{"compound": "MgTlP", "space_group": "P4/nmm", "method": "PBEsol", "lowest zone-center optical phonon frequency (negative if imaginary) [cm⁻¹]": 50.00}
{"compound": "LaCu2InO4", "space_group": "P-3m1", "method": "r²SCAN", "lowest zone-center optical phonon frequency (negative if imaginary) [cm⁻¹]": 30.16}